Calculations on CdZnSeTe (P3m1) with DFT (PBE) yield an a-axis lattice constant of 4.361 angstrom, a c-axis lattice parameter of 7.150 angstrom, a mass density of 5.419 g/cm3, an average nearest-neighbor distance ⟨dNN⟩ of 2.582 angstrom, a shortest Te–X distance (X in the first shell) of 2.673 angstrom and a first-shell Te bond distance (max.) of 2.848 angstrom.
With DFT (PBE), we obtain for WMo2AlN4 (Cm) (+2.25% biaxial strain in the (001) plane) an a-axis lattice constant of 12.60 angstrom, a unit-cell edge length b of 3.156 angstrom, a c-axis lattice parameter of 5.777 angstrom, a mass density of 7.379 g/cm3, an average nearest-neighbor distance ⟨dNN⟩ of 1.949 angstrom and a shortest Mo–X distance (X in the first shell) of 1.999 angstrom.
With SevenNet-l3i5 (machine-learned potential), we obtain for DyLaNi2C4 (Amm2) an enthalpy of formation of -0.38 eV per atom.
With PBE+D3(BJ), we obtain for AlB3N4 (Imm2) a mean atomic volume of 10.3 A^3/atom.
Calculations on Zn3SeTe2 (P3m1) with PBE+D3 yield a direction-averaged hole mass mh (harmonic mean) of 0.178 m0, a G_VRH of 23.53 GPa, an aggregate Young's modulus Y (VRH) of 61.26 GPa, an elastic stiffness constant C11 of 88.38 GPa and an elastic stiffness constant C12 of 33.87 GPa.
With DFT (PBEsol), we obtain for In2ScAlN4 (Pm) (+2% equibiaxial strain in (100)) a ΔE vs. the undeformed cell of 9.799 meV per atom and a mean in-plane stress (negative in compression) of 5.705 GPa.
With WC, we obtain for CaIn2C2 (P2/m) a mean atomic volume of 17.9 A^3/atom.
Calculations on La2WMoN6 (Pmm2) with SCAN yield a mean atomic volume of 13.6 A^3/atom.